DFT results

According to r2SCAN ΔSCF on r2SCAN+rVV10 geometries, a surface Al atom (bonded to 3 O, and to Cl of the adsorbate; 0.3 Å above the adsorbate-free surface's top heavy atom; one of 3 alike) beside intact adsorbed TaCl5 on bare α-Al2O3(0001) (coverage 0.73 per nm²) (remark: its lab check passed, but had no case like this) has a core-level Al 2p3/2 binding-energy shift (relative to the substrate's own line) of 0.23 eV, an initial-state part of the Al 2p3/2 shift (relative to the substrate's own line) of 0.06 eV and a final-state (screening) part of the Al 2p3/2 shift (relative to the substrate's own line) of 0.17 eV.